Simulation summary

- Si(100)-(2×1), with one H on each dimer atom, etch step H2O2(g) → H2O (near the surface, with no covalent bond to it) + O (on the site's own Si and its neighbour Si), with the surface's Si-Si (the named bond) parted (the first reaction of H2O2 near the Si-Si dimer bond of (*Si)2(*SiH)Si(OH)), 1.18 nm² cell: ωB97M-V//r²SCAN+rVV10 with a CCSD(T) cluster correction (remark: not checked against measurements) energy of adsorption before the reaction step (negative if bound) -0.41 eV, reaction energy from the separated reactants to the product -5.92 eV
- (101)-oriented alpha-cristobalite SiO2 with a silanol number of 4.9 OH/nm2 (all single silanols), reaction O-H* + TiF4 → O-TiF3* + HF (first ligand exchange), 1.63 nm² cell: HSE06-D3(BJ)//r²SCAN+rVV10 with a ωB97M-V cluster correction (remark: not checked against measurements) energy change on reactant adsorption (adsorbed minus separated) -1.11 eV, E(separated products) − E(separated reactants) -0.18 eV, net energy change for adsorption plus surface reaction, starting from separated reactants and excluding product desorption -0.83 eV, gaseous product desorption energy 0.66 eV